DFT results

Calculations on the reaction Pb (adatom) + Si (top layer) → Pb (top layer) + Si (adatom) (incorporation of an adatom) on clean Si(001)-2×1 (2.36 nm² cell) with r²SCAN+rVV10 (remark: not checked against measurements) yield a reaction energy for incorporation (negative = exothermic) of 0.30 eV.